At the B3LYP-D4/C-PCM with no outer waters level, the monoanion [AuCl(OH)]⁻ in water solution (linear complex, total spin 0) shows a bond length from Au to Cl of 2.313 Å and a bond length from Au to hydroxide of 2.036 Å.

According to B3LYP-D4/C-PCM with no outer waters, the monoanion [AuCl3(OH)]⁻ in water solution (singlet square-planar complex) has a bond length from Au to Cl of 2.334 Å and a bond length from Au to hydroxide of 2.004 Å.